Computed values

formula; space group; functional; result
MgNiPdF6; P42nm, no. 102; r²SCAN+U; "electron density-of-states effective mass 12 m₀; CB effective density of states at 300 K 1.1e+21 cm⁻³; energy distance to the next-lowest conduction band with the same spin orientation 0.00 eV; hole eff. mass 3.2 m₀; m_h* (DOS) 9.2 m₀; valence band effective density of states N_v at 300 K 7.1e+20 cm⁻³"
RbNaIrCl6; P312, no. 149; r²SCAN+rVV10; "electron density-of-states effective mass 8.4 m₀; CB effective density of states at 300 K 6.1e+20 cm⁻³; energy distance to the next-lowest conduction band with the same spin orientation 2.22 eV; hole eff. mass 8.8 m₀; m_h* (DOS) 9.1 m₀; valence band effective density of states N_v at 300 K 6.9e+20 cm⁻³"
Rb4H2S; I41/amd, no. 141; r²SCAN+rVV10; "electron density-of-states effective mass 9.5 m₀; CB effective density of states at 300 K 7.3e+20 cm⁻³; energy difference between the first and second conduction bands 0.07 eV; hole eff. mass 19 m₀; m_h* (DOS) 22 m₀; valence band effective density of states N_v at 300 K 2.5e+21 cm⁻³"
Tl6WO12; R-3, no. 148; r²SCAN; "electron density-of-states effective mass 0.17 m₀; CB effective density of states at 300 K 1.7e+18 cm⁻³; energy difference between the first and second conduction bands 2.72 eV; hole eff. mass 6.3 m₀; m_h* (DOS) 12 m₀; valence band effective density of states N_v at 300 K 1e+21 cm⁻³"
MgCd2Se3; Imm2, no. 44; r²SCAN+rVV10; "electron density-of-states effective mass 0.15 m₀; CB effective density of states at 300 K 1.5e+18 cm⁻³; energy difference between the first and second conduction bands 2.72 eV; hole eff. mass 0.85 m₀; m_h* (DOS) 1.5 m₀; valence band effective density of states N_v at 300 K 4.7e+19 cm⁻³"
Sr3La2PuN6; C2/m, no. 12; r²SCAN; "electron density-of-states effective mass 2.5 m₀; CB effective density of states at 300 K 1e+20 cm⁻³; energy distance to the next-lowest conduction band with the same spin orientation 0.02 eV; absolute energy difference between the majority- and minority-spin conduction band edges 0.38 eV; hole eff. mass 1.2 m₀; m_h* (DOS) 1.1 m₀"
LaCuZnFeO6; Pc; r²SCAN+U; "electron density-of-states effective mass 1.6 m₀; CB effective density of states at 300 K 5.1e+19 cm⁻³; energy distance to the next-lowest conduction band with the same spin orientation 0.03 eV; hole eff. mass 5.5 m₀; m_h* (DOS) 10 m₀; valence band effective density of states N_v at 300 K 8.2e+20 cm⁻³"
RbMgPdF6; Imma, no. 74; r²SCAN; "electron density-of-states effective mass 28 m₀; CB effective density of states at 300 K 3.8e+21 cm⁻³; energy distance to the next-lowest conduction band with the same spin orientation 0.32 eV; hole eff. mass 4.9 m₀; m_h* (DOS) 13 m₀; valence band effective density of states N_v at 300 K 1.1e+21 cm⁻³"
Si2(CN2)N2; Aea2, no. 41; r²SCAN; "electron density-of-states effective mass 2.2 m₀; CB effective density of states at 300 K 7.9e+19 cm⁻³; energy difference between the first and second conduction bands 0.19 eV; hole eff. mass 3.2 m₀; m_h* (DOS) 5.4 m₀; valence band effective density of states N_v at 300 K 3.1e+20 cm⁻³"
KNiP3O9; R3; r²SCAN+U; "electron density-of-states effective mass 17 m₀; CB effective density of states at 300 K 1.7e+21 cm⁻³; energy distance to the next-lowest conduction band with the same spin orientation 0.00 eV; absolute energy difference between the majority- and minority-spin conduction band edges 0.68 eV; hole eff. mass 11 m₀; m_h* (DOS) 14 m₀"
calcium metasilicate (CaSiO3); C2/c, no. 15; r²SCAN; "electron density-of-states effective mass 0.48 m₀; CB effective density of states at 300 K 8.2e+18 cm⁻³; energy difference between the first and second conduction bands 1.53 eV; hole eff. mass 3.4 m₀; m_h* (DOS) 3.4 m₀; valence band effective density of states N_v at 300 K 1.5e+20 cm⁻³"
C14H17NO2S3; P-1; r²SCAN+rVV10; "electron density-of-states effective mass 8.5 m₀; CB effective density of states at 300 K 6.2e+20 cm⁻³; energy difference between the first and second conduction bands 0.03 eV; hole eff. mass 15 m₀; m_h* (DOS) 9.8 m₀; valence band effective density of states N_v at 300 K 7.7e+20 cm⁻³"
In7Cl9; Pa-3, no. 205; r²SCAN+rVV10; "electron density-of-states effective mass 1.2 m₀; CB effective density of states at 300 K 3.2e+19 cm⁻³; energy difference between the first and second conduction bands 0.19 eV; hole eff. mass 1.3 m₀; m_h* (DOS) 1.8 m₀; valence band effective density of states N_v at 300 K 6.3e+19 cm⁻³"
LiAgPb2F6; R-3, no. 148; r²SCAN; "electron density-of-states effective mass 2.1 m₀; CB effective density of states at 300 K 7.6e+19 cm⁻³; energy difference between the first and second conduction bands 0.75 eV; hole eff. mass 20 m₀; m_h* (DOS) 30 m₀; valence band effective density of states N_v at 300 K 4.1e+21 cm⁻³"
Y2UPuO8; Pmmm, no. 47; r²SCAN; "electron density-of-states effective mass 5.5 m₀; CB effective density of states at 300 K 3.2e+20 cm⁻³; energy distance to the next-lowest conduction band with the same spin orientation 0.00 eV; absolute energy difference between the majority- and minority-spin conduction band edges 0.06 eV; hole eff. mass 7.4 m₀; m_h* (DOS) 6.0 m₀"
CuAu-I Ga0.5Al0.5As; -; r²SCAN; "electron density-of-states effective mass 0.29 m₀; CB effective density of states at 300 K 3.9e+18 cm⁻³; energy difference between the first and second conduction bands 0.30 eV; hole eff. mass 0.44 m₀; m_h* (DOS) 1.3 m₀; valence band effective density of states N_v at 300 K 3.7e+19 cm⁻³"
FrBrCl; I4/mmm; r²SCAN+rVV10; "electron density-of-states effective mass 2.6 m₀; CB effective density of states at 300 K 1.1e+20 cm⁻³; energy difference between the first and second conduction bands 2.28 eV; hole eff. mass 1.7 m₀; m_h* (DOS) 6.1 m₀; valence band effective density of states N_v at 300 K 3.8e+20 cm⁻³"
ordered ZnSe0.5S0.5; R3m, no. 160; r²SCAN; "electron density-of-states effective mass 0.17 m₀; CB effective density of states at 300 K 1.7e+18 cm⁻³; energy difference between the first and second conduction bands 1.23 eV; hole eff. mass 0.62 m₀; m_h* (DOS) 1.4 m₀; valence band effective density of states N_v at 300 K 4.4e+19 cm⁻³"
2H-CrS2; P63/mmc; r²SCAN+rVV10; "electron density-of-states effective mass 12 m₀; CB effective density of states at 300 K 1.1e+21 cm⁻³; energy distance to the next-lowest conduction band with the same spin orientation 0.00 eV; hole eff. mass 4.7 m₀; m_h* (DOS) 7.2 m₀; valence band effective density of states N_v at 300 K 4.8e+20 cm⁻³"
Ca5Co2Sc2O12; C2, no. 5; r²SCAN+U; "electron density-of-states effective mass 6.3 m₀; CB effective density of states at 300 K 4e+20 cm⁻³; energy distance to the next-lowest conduction band with the same spin orientation 0.10 eV; hole eff. mass 6.4 m₀; m_h* (DOS) 7.4 m₀; valence band effective density of states N_v at 300 K 5e+20 cm⁻³"
C13H19N3O5; P21, no. 4; r²SCAN+rVV10; "electron density-of-states effective mass 13 m₀; CB effective density of states at 300 K 1.1e+21 cm⁻³; energy difference between the first and second conduction bands 0.00 eV; hole eff. mass 4.7 m₀; m_h* (DOS) 4.3 m₀; valence band effective density of states N_v at 300 K 2.3e+20 cm⁻³"
KIn2AlCl6; P-3m1, no. 164; r²SCAN+rVV10; "electron density-of-states effective mass 3.1 m₀; CB effective density of states at 300 K 1.3e+20 cm⁻³; energy difference between the first and second conduction bands 0.39 eV; hole eff. mass 1.6 m₀; m_h* (DOS) 8.8 m₀; valence band effective density of states N_v at 300 K 6.5e+20 cm⁻³"
PtP2O6F2; P-3, no. 147; r²SCAN+rVV10; "electron density-of-states effective mass 20 m₀; CB effective density of states at 300 K 2.3e+21 cm⁻³; energy difference between the first and second conduction bands 0.00 eV; hole eff. mass 9.7 m₀; m_h* (DOS) 19 m₀; valence band effective density of states N_v at 300 K 2.1e+21 cm⁻³"
SeF; P1, no. 1; r²SCAN+rVV10; "electron density-of-states effective mass 1.4 m₀; CB effective density of states at 300 K 4e+19 cm⁻³; energy difference between the first and second conduction bands 0.75 eV; hole eff. mass 1.5 m₀; m_h* (DOS) 3.2 m₀; valence band effective density of states N_v at 300 K 1.4e+20 cm⁻³"
MgCo2(PO4)2F2; P-1; r²SCAN+U; "electron density-of-states effective mass 24 m₀; CB effective density of states at 300 K 3e+21 cm⁻³; energy distance to the next-lowest conduction band with the same spin orientation 0.08 eV; hole eff. mass 5.9 m₀; m_h* (DOS) 8.7 m₀; valence band effective density of states N_v at 300 K 6.4e+20 cm⁻³"
Tl2MnAuBr6; P1; r²SCAN+U+rVV10; "electron density-of-states effective mass 1.7 m₀; CB effective density of states at 300 K 5.7e+19 cm⁻³; energy distance to the next-lowest conduction band with the same spin orientation 2.18 eV; absolute energy difference between the majority- and minority-spin conduction band edges 2.09 eV; hole eff. mass 1.5 m₀; m_h* (DOS) 1.9 m₀"
Sr4HfN4; P-1, no. 2; r²SCAN; "electron density-of-states effective mass 0.39 m₀; CB effective density of states at 300 K 6e+18 cm⁻³; energy difference between the first and second conduction bands 0.78 eV; hole eff. mass 2.0 m₀; m_h* (DOS) 2.8 m₀; valence band effective density of states N_v at 300 K 1.2e+20 cm⁻³"
FeSn2(CN)6; P-3; r²SCAN+rVV10; "electron density-of-states effective mass 5.0 m₀; CB effective density of states at 300 K 2.8e+20 cm⁻³; energy difference between the first and second conduction bands 0.07 eV; hole eff. mass 2.8 m₀; m_h* (DOS) 2.9 m₀; valence band effective density of states N_v at 300 K 1.3e+20 cm⁻³"
Rb2Np3ZrO12; R-3m, no. 166; r²SCAN; "electron density-of-states effective mass 4.0 m₀; CB effective density of states at 300 K 2e+20 cm⁻³; energy distance to the next-lowest conduction band with the same spin orientation 0.03 eV; m_h* (DOS) 23 m₀; valence band effective density of states N_v at 300 K 2.7e+21 cm⁻³; valence-band separation E_v1 − E_v2 within the VBM spin channel 0.00 eV"
Rb2Na2PaSe4; C2/m, no. 12; r²SCAN+rVV10; "electron density-of-states effective mass 9.9 m₀; CB effective density of states at 300 K 7.8e+20 cm⁻³; energy distance to the next-lowest conduction band with the same spin orientation 0.08 eV; m_h* (DOS) 25 m₀; valence band effective density of states N_v at 300 K 3.1e+21 cm⁻³; valence-band separation E_v1 − E_v2 within the VBM spin channel 1.52 eV"
KAg2PSe4; I-42m, no. 121; r²SCAN+rVV10; "electron density-of-states effective mass 0.19 m₀; CB effective density of states at 300 K 2.1e+18 cm⁻³; energy difference between the first and second conduction bands 2.04 eV; hole eff. mass 0.45 m₀; m_h* (DOS) 0.45 m₀; valence band effective density of states N_v at 300 K 7.5e+18 cm⁻³"
RbScF4; Cmcm, no. 63; r²SCAN; "electron density-of-states effective mass 4.2 m₀; CB effective density of states at 300 K 2.1e+20 cm⁻³; energy difference between the first and second conduction bands 0.46 eV; hole eff. mass 8.7 m₀; m_h* (DOS) 13 m₀; valence band effective density of states N_v at 300 K 1.1e+21 cm⁻³"